rev-vdW-DF2//r²SCAN+rVV10 run on α-cristobalite SiO2(101) with a single-silanol surface concentration of 4.9 × 10¹⁴ cm⁻², reaction Y-O-H* + SiMe3(NMe2) → Y-O-SiMe3* + HNMe2 (next cycle's ligand exchange; following O-H* + YCp3 → O-Y(C5H5)2* + CpH and then O-Y(C5H5)2* + H2O → O-Y(C5H5)(OH)* + CpH and then O-Y(C5H5)(OH)* + H2O → O-Y(OH)2* + CpH; the grafted Y is bonded to three O and one OH of the surface), 1.63 nm² cell (remark: not checked against measurements; a surface group had already gained or lost an atom, unlike in the equation; the reference surface relaxed to a lower form; the starting fragment isn't quite the equation's) finished: E(pre-reaction complex) − E(surface) − E(gas-phase reactant) = -0.81 eV, ΔE from infinitely separated reactants to infinitely separated products = -0.85 eV, ΔE from infinitely separated reactants to infinitely separated products for the best of the sites tested = -0.98 eV, reaction energy from isolated reactants to adsorbed products (before desorption) = -1.15 eV, gaseous product desorption energy = 0.30 eV